- ZnPd₆Cr [P4/mmm], 120° spiral spin structure: DFT-PBEsol (remark: doubtful) relative energy (ferromagnetic start = 0) -33.09 meV per Cr atom